DFT results

Calculations on a neutral S vacancy (next to 4 Zn) in CdZn2S2Se (space group P6_3mc) (48-atom cell, chemical potentials of the pure elements) with PBEsol yield a formation energy E_f of 3.59 eV.